(001)-oriented tetragonal Hg<sub>3</sub>BeTe<sub>4</sub> surface (space group I-42m, no. 121), slab: large / the study of adsorption in HSE06 (starting from r2SCAN+rVV10's structures) / adsorption energy of CO by HSE06: -0.02 eV